First-principles data

BEEF-vdW on rev-vdW-DF2 geometries run on clean tantalum (110) surface, ordered monolayer of the carboxylic acid C7H6O2 (R-COOH → RCOO* + ½ H2, R = phenyl), 4.35 molecules per nm², 2 per cell (remark: not checked against measurements; a carboxylate has bent over, and binds through its carbon too) finished: ΔE_rxn per molecule (vs uncoated surface + gas, negative if favourable) = -2.97 eV
optB88-vdW on rev-vdW-DF2 geometries run on clean rhodium (111) surface, ordered monolayer of the thiol C12H10S (R-SH → RS* + ½ H2, R = biphenyl-4-yl), 4.6 molecules per nm², 2 per cell (remark: not checked against measurements) finished: ΔE_rxn per molecule (vs uncoated surface + gas, negative if favourable) = -2.52 eV
BEEF-vdW on rev-vdW-DF2 geometries run on clean silver (111) surface, ordered monolayer of the phosphonic acid C7H9O3P (R-PO(OH)2 → RPO3H* + ½ H2, R = benzyl), 3.47 molecules per nm², 1 per cell (remark: not checked against measurements) finished: ΔE_rxn per molecule (vs uncoated surface + gas, negative if favourable) = -1.00 eV, Φ_bare = 4.68 eV
rev-vdW-DF2 run on clean monoclinic ZrO₂(1̄11), ordered monolayer of the carboxylic acid C13H23F3O2 (R-COOH → RCOO* + H*, R = 12,12,12-trifluorododecyl, H* on a surface anion), 4.51 molecules per nm², 2 per cell (remark: not checked against measurements) finished: ΔE_rxn per molecule (vs uncoated surface + gas, negative if favourable) = -2.64 eV, SAM formation energy per area vs the unfunctionalized surface and gas-phase precursor (favorable when negative) = -11.9 eV/nm²